Computed values

r2SCAN meta-GGA gives manganese on the aluminum site in Al₇ScN₈ in Cm (ordered alloy, Wyckoff position 2a, coordinated by 4 N at an average distance of 1.91 Å) a nearest-neighbor Mn-N distance (charge state -1) of 2.04 Å and a Mn displacement from the ideal lattice site, charge state -1 of 0.05 Å.